Calculated properties

According to rev-vdW-DF2, SiCl$_3$F on Si-terminated NiSi$_2$(111) has a F-Si bond length of the adsorbed species of 1.59 Å and a Si-Cl bond length of the adsorbed species of 2.03 Å.
According to rev-vdW-DF2, SiFI3 adsorbed on Si-terminated CoSi2(111) has a F-Si bond length of the adsorbed species of 1.60 Å and a Si-I bond length of the adsorbed species of 2.45 Å.
At the rev-vdW-DF2 level, SiCl$_2$F$_2$ on Si-terminated Mo$_3$Si(110) shows a F-Si bond length of the adsorbed species of 1.58 Å and a maximum Si-Cl bond length within the adsorbate of 2.03 Å.
At the rev-vdW-DF2 level, SiH$_3$F adsorbate on PtSi(011) with Si termination, indexed with axes b < a < c shows a F-Si bond length of the adsorbed species of 1.61 Å and a Si-H bond length of the adsorbed species of 1.49 Å.
According to rev-vdW-DF2, surface-bound SiClF$_3$ on silicon-terminated C54-TiSi$_2$(111) has a F-Si bond length of the adsorbed species of 1.58 Å and a Si-Cl bond length of the adsorbed species of 2.01 Å.
According to rev-vdW-DF2, SiHF3 adsorbed on Si-terminated tetragonal MoSi2(112) has a F-Si bond length of the adsorbed species of 1.59 Å and a Si-H bond length of the adsorbed species of 1.47 Å.
At the rev-vdW-DF2 level, SiClF$_3$ adsorbate on IrSi(011) with Si termination, indexed with axes b < a < c shows a F-Si bond length of the adsorbed species of 1.58 Å and a Si-Cl bond length of the adsorbed species of 2.02 Å.
According to rev-vdW-DF2, SiF$_4$(ads) on Si-terminated WSi$_2$(112), tetragonal phase has a F-Si bond length of the adsorbed species of 1.57 Å.